{"compound": "tetragonal N6 Ta1 Ti1 Zr4", "space_group": "P4mm", "method": "r²SCAN+D3(BJ)-ATM", "V/N [A^3/atom]": 11.4}
{"compound": "CdSe", "space_group": "I4/m", "experiment": "CdSe (P63mc): band gap = 1.74 eV (300 K)", "method": "HSE06", "computed smallest direct gap [eV]": 1.660}